DFT (PBEsol) predicts that a neutral nitrogen vacancy defect (Vac_N) in HfN₂Ti (space group No. 187) (relative to the pure elements, supercell of 36 atoms) has an E_form of 3.3 eV.